Task: estimate the unimolecular rate theory on ωB97M(2)//PBE0-D3(BJ) result for gaseous HfCpCl3 (10 Pa mixed with 100 Pa of N2) (remark: the same calculation in ωB97M-V missed its lab check on main-group rates).
Answer: upper bound on the total one-step unimolecular decomposition rate constant, as log10(k/s⁻¹), at 100 °C -43.6, upper bound on the total one-step unimolecular decomposition rate constant, as log10(k/s⁻¹), at 200 °C -30.4, upper bound on the total one-step unimolecular decomposition rate constant, as log10(k/s⁻¹), at 300 °C -21.8 and upper bound on the total one-step unimolecular decomposition rate constant, as log10(k/s⁻¹), at 400 °C -15.7

Q: What does r2SCAN+rVV10//rev-vdW-DF2 give for the reaction AlH(CH3)2* → AlH(CH3)* + CH3* on Al/Ni-terminated NiAl(110) precovered with 7.5 CH3 per nm² (slab cell with a surface area of 0.94 nm²) (remark: this method puts whole depositions too far uphill; the layer rearranges into a lower form than its reference; an adsorbed state may be short-lived)?
A: The surface reaction energy ΔE, each adsorbate in its own cell is -0.45 eV.

Q: What does RPBE//r2SCAN+rVV10 give for the reaction O-H* + Si2Cl6 → O-Si(SiCl3)Cl2* + HCl (first ligand exchange; SiCl3 = trichlorosilyl) on α-quartz SiO2(10-10) with 7.6 vicinal silanols per nm² (1.31 nm² cell) (remark: r2SCAN+rVV10 missed its lab check on barriers)?
A: The activation energy E_a measured from the adsorbed state is 1.34 eV, the saddle-point energy relative to the reactant asymptote is 1.87 eV, the reverse activation barrier E_a,r with respect to the adsorbed products is 0.61 eV and the overall energy barrier including desorption (largest rise from any state to a subsequent one) is 1.87 eV.

Q: What does r2SCAN+rVV10 give for a free-standing (-111) slab of monoclinic (P21/c) ZrO2 with 6 cation layers (2 H2O adsorbed per face, 2 La for Zr and 1 O vacancy per 44 Å² cell, dopants in the middle layers) (remark: not checked against measurements)?
A: The energy to incorporate lanthanum from hexagonal La2O3 while expelling monoclinic ZrO2 is 0.880 eV per La.

Task: estimate the RPBE//r2SCAN+rVV10 result for the reaction WF6 → WF5* + F* (dissociative adsorption) on adsorbate-free monoclinic WO3(001) (in-plane supercell area 1.08 nm²) (remark: r2SCAN+rVV10 missed its lab check on barriers).
Answer: E_a from the adsorbed state 0.98 eV, ΔE_TS with reactants at infinite separation as reference 1.32 eV, E_a,rev 0.52 eV and overall reaction barrier, maximum energy rise from any state to a subsequent state 1.32 eV

Q: What does r2SCAN meta-GGA give for an O atom (bonded to 2 In and 2 Zn; 3.24 Å from the defect) at an O vacancy holding one H (charge -1; as H on metal; the missing O was bonded to 3 In; nearest metals In at 1.8 Å, In at 2.0 Å, In at 3.0 Å, In at 3.5 Å and Zn at 3.5 Å) in In-Zn-O in the amorphous phase (In:Zn at. ratio 2:1) (remark: such values missed their lab check; a learned potential made the glass; it may ionize in a larger cell; metals trap two of the electrons, and in HSE06 such forms are almost never as stable as charge +1; includes a lasting rearrangement of the glass)?
A: The ¹⁷O NMR quadrupolar coupling parameter C_Q is 2.26 MHz and the asymmetry parameter η of the electric field gradient tensor is 0.49.

Task: estimate the PBE0-D3(BJ)//ωB97X-D3(BJ) result for the post-abstraction complex for Ti(CH3)Cl3 + SiCl3 → Ti(CH3)Cl2 + SiCl4 (gas phase) (spin multiplicity 2) (remark: not checked against measurements).
Answer: enthalpy at 298 K with respect to the infinitely separated reactants -67.1 kJ mol⁻¹

Q: What does RPBE on rescaled r2SCAN geometries give for (0001) cleavage through a layer of substitutional Zn on Ru sites in Ru (space group P63/mmc) (zinc sheet concentration 3.95/nm², equivalent to 1 in every 4 primitive planar cells, neutral supercell, split at an interlayer distance of 2.13 Å) (remark: not checked against measurements; may be of another magnetic state)?
A: The change in the work of rigid separation from the pure host value, per zinc atom is -1.26 eV, the critical stress σ_c for rigid cleavage, estimated at the r²SCAN peak-stress opening is 29.9 GPa and the estimated change in peak cohesive stress (σ_max − σ_max,pure)/σ_max,pure at the r2SCAN peak-traction opening is -14.3 %.

Task: estimate the DD-r2SCAN + one-dimensional multiphonon theory with HSE06 coupling result for C on Al's site next to a vacancy of O in α-Al2O3 (space group R-3c) (net spin 0 μB at charge +3 and 1 μB at charge +2, in a metastable form at charge +3) (remark: one charge is never the lowest (negative U); the carrier changes its orbital on the way; from an extrapolated curve; other routes probably dominate; such values missed their lab check badly, and real capture can be far faster).
Answer: direct multiphonon-emission cross section for conduction-band electron capture at 300 K, q = +3 4.2e-22 cm²

Task: estimate the r2SCAN meta-GGA result for an O atom (bonded to 2 Ga and 1 Zn; 3.47 Å from the defect) at interstitial H (charge +1; as a hydroxyl; nearest metals In at 2.7 Å, In at 2.8 Å, In at 3.0 Å, Ga at 3.2 Å and Ga at 3.3 Å) in underdense amorphous InGaZnO4 of density 5.53 g/cm³ (remark: such values missed their lab check; a learned potential made the glass; includes a lasting rearrangement of the glass).
Answer: ¹⁷O NMR quadrupolar coupling parameter C_Q 5.56 MHz and asymmetry parameter η of the electric field gradient tensor 0.47

Q: What does r2SCAN+rVV10 give for the reaction O-H* + Ta(NMe2)5 → O-Ta(NMe2)4* + HNMe2 (first ligand exchange) on hydroxylated monoclinic HfO2(-111) with 2.3 terminal OH, 2.3 bridging OH and 2.3 H2O per nm² (in-plane supercell area 1.31 nm²) (remark: this method missed its lab check on barriers)?
A: The E_a from the adsorbed state is 0.13 eV, the ΔE_TS with reactants at infinite separation as reference is -0.83 eV and the E_b,rev referenced to the adsorbed products is 0.49 eV.

Task: estimate the PBEsol ΔSCF on r2SCAN+rVV10 geometries result for a surface In atom (bonded to 5 O, and to F of the adsorbate; 1.2 Å below the adsorbate-free surface's top heavy atom; one of 4 alike) beside reacted ClF3 (split into ClF2 (on In and O) and F (on In)) on (111)-oriented bixbyite In2O3 with a bare surface (adsorbate coverage of 0.56 per nm²) (remark: its lab check passed, but had no case like this; other products may be lower).
Answer: indium 3d5/2 core-electron binding energy shift (ΔCEBE) from the same level in the substrate 0.12 eV

Task: estimate the optB86b-vdW result for AbC BaC-stacked HfSSe on ZrS2, with HfSSe ordered S-Hf-Se from the bottom (stacking listed bottom to top, anions in uppercase, layers strained to a common in-plane lattice constant) (remark: not checked against measurements).
Answer: Δφ (electrostatic potential in vacuum, above minus below) -16.8 mV, interlayer shear frequency ω_S in the rigid-layer model 14.3 cm-1 and layer-breathing phonon frequency with the layers treated as rigid 34.5 cm-1

Q: What does ωB97M-V/SMD//B3LYP-D4 with no outer waters give for the aqueous conversion of [In(C5H8NO2)(H2O)4]²⁺ (octahedral, singlet, ligand bound by 1 amine N and 1 carboxyl O) to [In(C5H9NO2)(OH)(H2O)5]²⁺ (pentagonal bipyramidal, singlet, ligand bound by 1 carboxyl O, protonated at amine N) (balanced by liquid water; ligand, in any protonation state: L-prolinate) (remark: not checked against measurements)?
A: The Gibbs energy change under standard-state conditions at 25 °C is 22.8 kJ mol⁻¹.

Q: What does RPBE//rev-vdW-DF2 give for the reaction Mo(PhMe)2* → Mo(cyclo[C(CH2)CHCHCHCHCH])(PhMe)* + H* on Mo(110) precovered with 9.1 O per nm² (slab cell with a surface area of 1.75 nm²) (remark: the barrier may be too high, as the path starts above the reactants' lowest state; the layer rearranges into a higher form than its reference, and a lower one may exist)?
A: The activation energy of the reverse reaction from the separately adsorbed products is 1.82 eV.

Q: What does PBEsol on HSE06 geometries give for Be at a substitutional site in diamond cubic Si (space group Fd-3m) (charge -1, spin 1/2, about Cs symmetry, nucleus: Si with 4 Si at 2.36 to 2.37 Å, 3.91 Å from the atom with the most spin, mean of 2 alike) (remark: probably depends on the cell's size; the isotropic part lacks core polarization)?
A: The A_iso(²⁹Si) is -5.69 MHz and the anisotropic part b of the silicon-29 hyperfine interaction (where A∥ = a + 2b) is -3.15 MHz.

Task: estimate the LAK on r2SCAN geometries result for α-Ga2O3 (R-3c) with 1.56 % of the Ga atoms substituted by Ti, i.e. 6.5×10²⁰ Ti per cm³ (periodic neutral doping, host r2SCAN lattice, site symmetry 1, without spin-orbit coupling) (remark: not checked against measurements; another form is close in energy, and other methods may prefer it).
Answer: percentage contribution of titanium to the conduction band minimum (CBM) 0.4 % and conduction band edge spin splitting (minority minus majority) 0.003 eV

Task: estimate the DD-PBE0 on HSE06 geometries result for B replacing Ga next to Cd replacing Ga in α-GaN (charge 0, spin 1/2, about C1 symmetry, nucleus: Ga with 4 N at 1.93 to 2.00 Å, 4.39 Å from the atom with the most spin).
Answer: ⁶⁹Ga quadrupolar coupling constant C_Q 10.9 MHz and N↑ − N↓ in the atom's Voronoi cell 0.010 electrons

Q: What does optB88-vdW//rev-vdW-DF2 give for the reaction RhCp(CO)* → Rh(Cp)* + CO* on Rh(100) (remark: the same calculation in rev-vdW-DF2 missed its lab check; a ligand is bound by another atom than usual; an adsorbate's ring lies on the surface, and has nearly left its metal)?
A: The activation barrier relative to the adsorbed reactant is 0.05 eV.

Q: What does rev-vdW-DF2 give for the reaction SiH2I2* → SiH2I* + I* on Si-terminated Mo3Si(110) precovered with 8.9 Si per nm² (1.35 nm² cell) (remark: DFT didn't follow the whole path)?
A: The Si-I bond length in the transition state (breaking bond) is 2.98 angstrom, the absolute value of the transition-state imaginary frequency, frozen slab is 13 cm-1, the Bader charge on the adsorbate in the transition state (net) is -0.31 e and the change in forward activation energy on including zero-point energy is -0.04 eV.

Q: What does optB86b-vdW on r2SCAN geometries give for interstitial Ge in Ta2N (space group P-31m) (remark: not checked against measurements; a lower, disordered structure isn't counted; it pushes an atom of N off its site)?
A: The solution energy of Ge relative to bulk Ge is 5.14 eV.

Task: estimate the r2SCAN meta-GGA result for TaAl3 (space group I4/mmm) (D022, uniaxial [001] tension under a fixed hydrostatic pressure of 8 GPa, all other stress components relaxed, stress and strain taken as increments from the hydrostatic state) (remark: past the first instability in r2SCAN).
Answer: volume change at 17.5% tensile strain 13.2 %, volume change at 20% tensile strain 15.2 %, volume change at 22.5% tensile strain 17.2 %, volume change at 25% tensile strain 19.3 %, volume change at 27.5% tensile strain 21.3 % and volume change at 30% tensile strain 23.4 %

Q: What does DFT (PBEsol) give for Pd_i migration in cubic Y2O3 (space group Ia-3) (path: the lowest for long-range travel, charge +2) (remark: a change of spin could lower the barrier; not checked against measurements)?
A: The migration barrier E_m is 1.76 eV and the ΔV_m (> 0 if the migration barrier rises under compression) is 3.2 Å³.

Q: What does r2SCAN+rVV10 give for the reaction AsH2* → AsH* + H* (decomposition of an adsorbed fragment; the group's H moves to a surface P atom that is three or more bonds from its site, and its As atom bonds to a surface P atom that is three or more bonds from its site) at two bonded surface atoms (Ga-AsH2 and P-H) on otherwise bare GaP(110) surface (A_cell = 1.25 nm²) (remark: the saddle may be that of another motion; charges from the smooth valence density)?
A: The Bader partial charge q of the As reaction center in the transition state is -0.26 e and the Bader partial charge q of the H reaction center in the transition state is -0.32 e.

Task: estimate the RPBE//rev-vdW-DF2 result for adsorbed cyclo-C(CH2CH3)CH2CH2CH2CH on the (100) surface of iridium (remark: the same calculation in rev-vdW-DF2 missed its lab check).
Answer: E_ads (negative if bound) -0.14 eV and formation energy w.r.t. CH4(g) + H2(g) 6.65 eV

Q: What does PBEsol ΔSCF on HSE06 geometries give for a Si atom (bonded to 3 O at 1.63 to 1.65 Å and 1 Si at 2.50 Å; 1.2 Å from the defect's centre; 3.8 Å into the amorphous SiO2 from the interface) at an O vacancy (charge 0; 2.9 Å into the amorphous SiO2 from the interface) in a stack of amorphous Al2O3/amorphous SiO2 heterostructure (remark: atoms' shifts narrowly missed their lab check; one small model of the interface; the frozen core made Si's shifts 12% too large in test molecules)?
A: The change in the same atom's Si 2p binding energy on introducing the defect is -0.40 eV, the initial-state part of the defect-induced Si 2p BE shift (same atom, with vs. without the defect) is 0.15 eV and the Si 2p chemical shift due to final-state effects, relative to the same atom in the defect-free system is -0.55 eV.

Q: What does dielectric-dependent r2SCAN hybrid on r2SCAN geometries give for carbon on the arsenic sublattice at the B-core 90° Shockley partial dislocation in BAs (space group F-43m) (Burgers vector 1/6⟨112⟩, line along ⟨110⟩, glide plane (111), core structure: glide set, with the double-period reconstruction, one defect per 13.5 Å of line) (remark: the same calculation in r2SCAN missed its lab check in Si; includes the potential of a charged line, which depends on the cell)?
A: The segregation energy to the dislocation for charge state -1, sign chosen so that positive means attraction is 0.39 eV.

Q: What does HISS give for N_O near the a-SiO2/a-InGaZnO4 interface (at a depth of 1.3 Å in amorphous InGaZnO4 from interface 1) (remark: one site in one model; shallow levels aren't counted; includes a wider rearrangement of the stack; a lower state of another sort isn't counted; its depth differs with its charge)?
A: The stable defect charge at E_F − E_V = 0, with E_V that of a-InGaZnO4 is 7 e and the stable charge state with the Fermi level at the conduction band minimum of a-InGaZnO4 is -1 e.

Q: What does r2SCAN meta-GGA give for Li replacing Ga in ordered Ga0.125Al0.875N (space group Cm) (alloy with an ordered atomic arrangement) (remark: this charge state isn't settled)?
A: The nearest-neighbour distance d_NN of Li (neighbour: N), charge +4 is 1.85 angstrom and the displacement of Li from the lattice site in charge state +4 is 1.13 angstrom.

Q: What does HSE06 on r2SCAN+rVV10 geometries give for B1-phase AlN with Ga occupying 16.7% and Gd occupying 16.7% of cation sites (cell and ions relaxed to zero stress, single Al32Ga8Gd8N48 SQS cell) (remark: the same calculation in r2SCAN+rVV10 missed its lab check)?
A: The total energy difference with respect to the wurtzite phase is 461.8 meV per formula unit.

Q: What does G0W0@ωB97X-D3(BJ)//ωB97X-D3(BJ) give for gaseous MoH2Cl3 (name: trichlorodihydridomolybdenum) (remark: not checked against measurements)?
A: The ionisation energy of occupied level 1, counted from the highest, degenerate levels grouped is 9.2 eV, the ionisation energy of occupied level 2, counted from the highest, degenerate levels grouped is 9.9 eV, the ionisation energy of occupied level 3, counted from the highest, degenerate levels grouped is 10.2 eV, the ionisation energy of occupied level 4, counted from the highest, degenerate levels grouped is 11.9 eV, the ionisation energy of occupied level 5, counted from the highest, degenerate levels grouped is 12.5 eV and the ionisation energy of occupied level 6, counted from the highest, degenerate levels grouped is 12.8 eV.

Task: estimate the r2SCAN on HSE06 geometries result for Pt replacing Sn in rutile SnO2 (space group P42/mnm) (charge +1, spin 1/2, about D2h symmetry, nucleus: Pt with 6 O at 1.94 to 2.00 Å, part of the defect and with the most spin) (remark: transition-metal guests' couplings missed their lab check; the orbital term is left out, and may be large; in a test radical the isotropic part was over 25% off the all-electron value).
Answer: ¹⁹⁵Pt dipolar hyperfine constant A_dip (A_∥ = A_iso + 2A_dip) -167 MHz